Computed values

r²SCAN predicts that InGaAs2 (R-3m) (constrained to the InGaSb2 lattice) has a density of electronic states g(E) within roughly 0.2 eV on either side of the Fermi level of 0.702 states/eV per atom and a mean Fermi velocity ⟨vF⟩ of 6.531 10⁵ m/s.
WC gives rock-salt TiN (Fm-3m) (+1% uniaxial strain along [001]) a density of electronic states g(E) within roughly 0.2 eV on either side of the Fermi level of 0.425 states/eV per atom and a mean Fermi velocity ⟨vF⟩ of 7.015 10⁵ m/s.
GGA-PBE predicts that ZnSiN2 (P-6m2) (at 8 GPa) has a density of electronic states g(E) within roughly 0.2 eV on either side of the Fermi level of 0.358 states/eV per atom and a mean Fermi velocity ⟨vF⟩ of 3.746 10⁵ m/s.
rev-vdW-DF2 gives WC (F-43m) a density of electronic states g(E) within roughly 0.2 eV on either side of the Fermi level of 0.500 states/eV per atom and a mean Fermi velocity ⟨vF⟩ of 4.554 10⁵ m/s.
LDA predicts that SbBN2 (C2/m) (constrained to the AlBN2 lattice) has a density of electronic states g(E) within roughly 0.2 eV on either side of the Fermi level of 0.152 states/eV per atom.
GGA-PBEsol gives In4O4SSe (Pmmm) (+2% biaxial strain in (001), no Poisson relaxation) (remark: doubtful) a density of electronic states g(E) within roughly 0.2 eV on either side of the Fermi level of 0.035 states/eV per atom.
LDA gives Ag2In2Sn (Cm) ((100) biaxial strain, ε = +2%) a density of electronic states g(E) within roughly 0.2 eV on either side of the Fermi level of 0.390 states/eV per atom.
r²SCAN gives PtPdGeSi (Pm) (uniaxial [100] strain of +0.8%) a density of electronic states g(E) within roughly 0.2 eV on either side of the Fermi level of 0.271 states/eV per atom, an energy relative to the unstrained structure of 0.423 meV atom⁻¹ and a uniaxial stress (tension positive) of 1.218 GPa.
SCC-DFTB (tight binding) gives Ag (C2/m) a density of electronic states g(E) within roughly 0.2 eV on either side of the Fermi level of 0.336 states/eV per atom and a mean Fermi velocity ⟨vF⟩ of 11.67 10⁵ m/s.
r²SCAN predicts that Ti2CN (R-3m) ((0001) biaxial strain, ε = +3%) has a density of electronic states g(E) within roughly 0.2 eV on either side of the Fermi level of 0.326 states/eV per atom, a mean Fermi velocity ⟨vF⟩ of 5.946 10⁵ m/s, an energy relative to the unstrained structure of 31.83 meV atom⁻¹ and a mean in-plane normal stress in the tension-positive convention of 16.73 GPa.
Experimentally, Mn3AlC (perovskite type, Pm-3m) at ambient pressure has an ordered moment of 1.25 μB (for Mn). GGA-PBE predicts that Mn3AlC (Pm-3m) (at 10 GPa) has a density of electronic states g(E) within roughly 0.2 eV on either side of the Fermi level of 0.707 states/eV per atom, a spin polarization around the Fermi energy of -40.01 % and a highest spin magnetic moment among all atomic sites of 1.125 μB.
GGA-PBE gives Fe2CoPd (I4/mmm) a density of electronic states g(E) within roughly 0.2 eV on either side of the Fermi level of 0.946 states/eV per atom, a mean Fermi velocity ⟨vF⟩ of 3.214 10⁵ m/s, a spin polarization around the Fermi energy of -68.08 % and a highest spin magnetic moment among all atomic sites of 2.812 μB.